DFT results

amorphous InGaZnO4 (cooled at 3 K/ps), O atom (bonded to 2 In and 2 Ga; 2.79 Å from the defect) at interstitial H (charge -1; as H on metal; nearest metals In at 1.8 Å, Ga at 1.9 Å, Ga at 2.5 Å, Ga at 2.8 Å and In at 3.8 Å) by r²SCAN (remark: not checked against measurements; a learned potential made the glass; usually not the lowest form at this charge; includes a lasting rearrangement of the glass; without the cell's charged background, about 0.2 eV higher per unit of positive charge; with the core hole its sign may differ) → O 1s binding energy shift in the initial-state approximation, relative to the O mean in the pristine film 0.38 eV, initial-state oxygen 1s core-electron binding energy minus that of the same atom without the defect -0.11 eV